Calculated properties

## FeCo4 (space group C2/m)
EAM (force field) results
remark: without LO-TO splitting
highest Γ-point phonon frequency: 292 cm-1

## Al5P2As3 (space group R3m)
PBEsol results
remark: without LO-TO splitting
highest Γ-point phonon frequency: 443 cm-1

## In₃SSe₂ (space group No. 8)
PET-OMat-S+D3(BJ) (machine-learned potential) results
remark: without LO-TO splitting
highest Γ-point phonon frequency: 286 cm-1

## In₂SeTe (space group No. 123)
SevenNet-0 (machine-learned potential) results
remark: without LO-TO splitting
highest Γ-point phonon frequency: 103 cm-1

## Ga₆NbTa (space group No. 12)
PBE results
remark: without LO-TO splitting
highest Γ-point phonon frequency: 231 cm-1

## LuNbO₄ (space group No. 4)
MACE-MPA-0 (machine-learned potential) results
remark: without LO-TO splitting
highest Γ-point phonon frequency: 733 cm-1

## CuGaI₄ (space group No. 12)
LDA results
remark: without LO-TO splitting
highest Γ-point phonon frequency: 179 cm-1

## GeIrPd (space group No. 129)
PBE results
remark: without LO-TO splitting
highest Γ-point phonon frequency: 271 cm-1